Simulation summary

With MACE-MPA-0 (machine-learned potential), we obtain for neutral titanium on the zirconium site (TiZr) in hafnium zirconium titanium nitride (HfZr2Ti2N5) in Immm, no. 71 (50-atom host supercell, chemical potentials taken from the elemental phases) a formation energy of -0.01 eV.
Calculations on a neutral V vacancy in NbV2C2 in R-3m (35-atom cell, from the pure elements) with DFT-r2SCAN yield a formation energy of 4.05 eV.
Calculations on a neutral Cu interstitial in SnGe in P-4m2 (32-atom cell, Ge-rich) with r²SCAN+rVV10 (remark: doubtful: it includes the strain energy of another functional's geometry) yield a formation energy of 1.30 eV.
Calculations on a neutral palladium vacancy (VPd) (6-fold site) in lanthanum palladium boride (LaPd4B) in P6/mmm, no. 191 (36-atom host supercell, chemical potentials taken from the elemental phases) with OFR2 (remark: doubtful: it includes the strain energy of another functional's geometry) yield a formation energy of 1.58 eV.
With SCAN, we obtain for the neutral selenium self-interstitial (Se_i) in Cd4HgS2Se3 in Cm, no. 8 (30-atom host supercell, chemical potentials taken from the elemental phases) (remark: doubtful: it includes the strain energy of another functional's geometry) a formation energy of 1.35 eV.
Calculations on a neutral chlorine vacancy (VCl) (4-fold site) in potassium magnesium trichloride in P4/mbm, no. 127 (40-atom host supercell, chemical potentials taken from the elemental phases) with MACE-MPA-0+D3(BJ) (machine-learned potential) yield a formation energy of 3.28 eV.
With DFT-HSE06, we obtain for neutral zirconium on the tungsten site (ZrW) in hafnium zirconium tungsten carbide (HfZrW2C4) in C2/m, no. 12 (32-atom host supercell, chemical potentials taken from the elemental phases) (remark: doubtful: it includes the strain energy of another functional's geometry) a formation energy of -2.03 eV.
Calculations on a neutral Ru vacancy in YRuGa in P-6m2 (36-atom cell, from the pure elements) with DFT-HSE06 (remark: doubtful: it includes the strain energy of another functional's geometry) yield a formation energy of 1.09 eV.
Calculations on a neutral barium vacancy (VBa) (3-fold site) in intermetallic Ba9In4 in P-1, no. 2 (In-rich case, periodic cell with 26 atoms) with DFT-HSE06 (remark: doubtful: it includes the strain energy of another functional's geometry) yield a formation energy of 0.63 eV.
With DFT-PBEsol, we obtain for a neutral rhodium vacancy (VRh) in intermetallic Fe7Rh in R-3m, no. 166 (Fe-rich case, periodic cell with 32 atoms) a formation energy of 2.52 eV.
Calculations on a neutral tantalum vacancy (VTa) in BPTa2 in P63/mmc, no. 194 (32-atom host supercell, chemical potentials taken from the elemental phases) with DFT-PBEsol yield a formation energy of 5.94 eV.
Calculations on a neutral oxygen vacancy (VO) (next to 1 Mn and 1 Ti) in barium titanium manganese oxide (Ba3Ti2MnO9) in P-3m1, no. 164 (30-atom host supercell, chemical potentials taken from the elemental phases) with DFT-PBEsol yield a formation energy of 3.71 eV.
Calculations on neutral arsenic on the aluminum site (AsAl) (site 3 of 5) in ordered In0.125Al0.875As in Pmm2, no. 25 (32-atom host supercell, chemical potentials taken from the elemental phases) with r²SCAN+rVV10 yield a formation energy of 2.63 eV.
With BEEF-vdW, we obtain for a neutral tantalum vacancy (VTa) in intermetallic TaRuCo2 in I4/mmm, no. 139 (32-atom host supercell, chemical potentials taken from the elemental phases) (remark: doubtful: it includes the strain energy of another functional's geometry) a formation energy of 3.66 eV.
Calculations on a neutral aluminum vacancy (VAl) (next to 4 Pt) in intermetallic Pt2CuAl3 in P-4m2, no. 115 (24-atom host supercell, chemical potentials taken from the elemental phases) with DFT-PBEsol yield a formation energy of 2.48 eV.
Calculations on a neutral Ti vacancy (11-fold site) in Ti5Ge3 in Fmmm (32-atom cell, Ti-rich) with DFT-PBEsol yield a formation energy of 2.71 eV.
Calculations on a neutral nitrogen vacancy (VN) (site 1 of 5) in Al2AsB4N5 in Cm, no. 8 (24-atom host supercell, chemical potentials taken from the elemental phases) with DFT-HSE06 (remark: doubtful: it includes the strain energy of another functional's geometry) yield a formation energy of 4.12 eV.
With DFT-r2SCAN, we obtain for neutral oxygen in an interstitial position (O_i) in Pb6S2SeTe3 in C2, no. 5 (36-atom host supercell, chemical potentials taken from the elemental phases) a formation energy of 0.37 eV.
Calculations on a neutral titanium vacancy (VTi) (next to 1 C and 5 N) in CN2NbTi2 in I4mm, no. 107 (54-atom host supercell, chemical potentials taken from the elemental phases) with optPBE-vdW (remark: doubtful: it includes the strain energy of another functional's geometry) yield a formation energy of 3.63 eV.
With DFT-r2SCAN, we obtain for neutral carbon on the sulfur site (CS) in C3Hf4S in R-3m, no. 166 (32-atom host supercell, chemical potentials taken from the elemental phases) a formation energy of 2.20 eV.
With DFT-r2SCAN, we obtain for a neutral gold vacancy (VAu) (site 3 of 4) in intermetallic Au3CuSn4 in P-3m1, no. 164 (48-atom host supercell, chemical potentials taken from the elemental phases) a formation energy of 0.77 eV.
Calculations on a neutral H interstitial in SnGeO2 in P4/nmm (32-atom cell, from the pure elements) with r²SCAN+rVV10 (remark: doubtful) yield a formation energy of 1.24 eV.
Calculations on neutral oxygen in an interstitial position (O_i) in lanthanum gold silver silicide (La2Au3AgSi4) in P-4m2, no. 115 (30-atom host supercell, chemical potentials taken from the elemental phases) with r²SCAN+rVV10 yield a formation energy of -2.57 eV.
Calculations on a neutral Ti-on-Pt antisite in Ti4Pt4GeSi3 in I-42m (24-atom cell, from the pure elements) with GAM yield a formation energy of 4.38 eV.
Calculations on a neutral nitrogen vacancy (VN) (site 7 of 8) in hafnium tantalum niobium nitride (HfTa2Nb5N8) in P1, no. 1 (32-atom host supercell, chemical potentials taken from the elemental phases) with SCAN+rVV10 (remark: doubtful: it includes the strain energy of another functional's geometry) yield a formation energy of 3.49 eV.
With DFT (LDA), we obtain for a neutral silver vacancy (VAg) (6-fold site) in calcium silver nitride (Ca6Ag16N) in Im-3m, no. 229 (46-atom host supercell, chemical potentials taken from the elemental phases) (remark: doubtful: it includes the strain energy of another functional's geometry) a formation energy of 1.03 eV.
With DFT-PBEsol, we obtain for a neutral arsenic vacancy (VAs) in AsGa2In2Sb3 in Amm2, no. 38 (32-atom host supercell, chemical potentials taken from the elemental phases) a formation energy of 2.24 eV.
Calculations on neutral beryllium on the zinc site (BeZn) (site 1 of 2) in magnesium beryllium zinc telluride (MgBeZn2Te4) in P3m1, no. 156 (32-atom host supercell, chemical potentials taken from the elemental phases) with DFT-r2SCAN yield a formation energy of 0.33 eV.
Calculations on neutral sulfur on the antimony site (SSb) (3-fold site) in a sheet of AsS2Sb2 (30-atom host supercell, chemical potentials taken from the elemental phases) with DFT-PBEsol yield a formation energy of 1.02 eV.
With DFT-r2SCAN, we obtain for a neutral barium vacancy (VBa) in intermetallic BaPd2Al in R-3m, no. 166 (52-atom host supercell, chemical potentials taken from the elemental phases) a formation energy of 2.97 eV.
With r²SCAN+SOC, we obtain for neutral rhodium on the gallium site (RhGa) in intermetallic RhPt2Ga2 in P-3m1, no. 164 (45-atom host supercell, chemical potentials taken from the elemental phases) a formation energy of 3.00 eV.
With PBEsol+D3(BJ), we obtain for neutral silver on the magnesium site (AgMg) in Ag2MgS4Si in I-42m, no. 121 (32-atom host supercell, chemical potentials taken from the elemental phases) (remark: doubtful: it includes the strain energy of another functional's geometry) a formation energy of 3.08 eV.